Calculated properties

When TaSi2C3 (space group Imm2) is calculated with SevenNet-l3i5 (machine-learned potential) (remark: without LO-TO splitting), the ω_max(Γ) is 717 cm-1.
We ran PBEsol on MgLiBi (space group P4/nmm) and found that its cell volume per atom is 22.7 Å³/atom.
When BaCdAlSi2 (space group P3m1) is calculated with LDA, the calculated band gap is 0.00 eV.
When Al4SbAs2P (space group P-42m) (on the lattice of Ga4SbAs2P) is calculated with LDA, the CBM effective mass is 0.20 m_0.